Calculated properties

compound & space group & theory & theoretical smallest direct gap [eV] \\
\hline
InAlO3 & R3c & PBE0 & 4.589 \\